First-principles data

| formula | symmetry | method | result |
|---|---|---|---|
| Al<sub>4</sub>Ir<sub>2</sub>NiCa | #166 | r²SCAN | average partial charge on calcium by Bader partitioning 1.38 e; average partial charge on nickel by Bader partitioning -0.96 e; average partial charge on iridium by Bader partitioning -3.73 e; average partial charge on aluminum by Bader partitioning 1.76 e |
| Cm<sub>5</sub>Ru<sub>2</sub>O<sub>12</sub> | #12 | r²SCAN | shortest Ru–O bond length 1.94 angstrom; shortest Cm–O bond length 2.34 angstrom |
| ordered In<sub>0.8</sub>Ga<sub>0.2</sub>Sn | #65 | r²SCAN | average partial charge on indium by Bader partitioning 0.12 e; average partial charge on gallium by Bader partitioning -0.06 e; average partial charge on tin by Bader partitioning -0.08 e |
| InAgGeSe<sub>4</sub> | #82 | r²SCAN+rVV10 | bandgap pressure coefficient α<sub>P</sub> 37.7 meV/GPa; calculated dE_g/d ln V -1.41 eV; calculated logarithmic volume derivative of the minimum direct bandgap -1.41 eV; bulk modulus B 37.3 GPa |
| Ir2Te3 | R-3c | HSE | calculated direct band gap 0.58 eV; calculated band gap including spin-orbit coupling 0.00 eV |
| C30H36B2O4 | P-1 | r²SCAN+rVV10 | V/N 8.4 Å³/atom |
| Co4RhPt | Cmcm | r²SCAN | net magnetic moment μ 1.57 μB/atom |
| GaPd<sub>6</sub>Fe<sub>2</sub> | #69 | r²SCAN | average Bader volume per Fe atom 10.2 Å^3; average Bader volume per Pd atom 16.3 Å^3; average Bader volume per Ga atom 11.2 Å^3 |
| InKF<sub>3</sub> | #12 | HSE | calculated direct band gap 4.43 eV; calculated band gap including spin-orbit coupling 3.89 eV |
| orthorhombic inverse perovskite Ca<sub>3</sub>SiO | #62 | r²SCAN | crystallographic density D<sub>x</sub> 2.63 g/cc |
| Ti<sub>4</sub>MgS<sub>8</sub> | #166 | r²SCAN | net magnetic moment μ 0.11 μB/atom |
| GaRh<sub>2</sub>CaGe | #129 | r²SCAN | occupation n_4s per Ge atom 1.4; centre of gravity of the occupied Ge 4s states with respect to the Fermi energy -9.46 eV; occupation n_4p per Ge atom 2.9; centre of gravity of the occupied Ge 4p states with respect to the Fermi energy -3.70 eV |